{"formula": "Y3Ge4", "sg": "Cmcm", "xc": "PET-MAD-S 1.6 (machine-learned potential)", "cell volume per atom [Å³/atom]": 22.3}